Calculated properties

According to DFT (r2SCAN), the random-alloy phase of Nb$_{0.5}$Cr$_{1.5}$GaC (space group P6$_3$/mmc, hexagonal) has an E$_f$ of -0.19 eV/atom. According to DFT (r2SCAN), the random-alloy phase of SrHf$_{0.75}$Zr$_{0.25}$O$_3$ (space group Pnma, orthorhombic) has an E$_f$ of -3.64 eV/atom.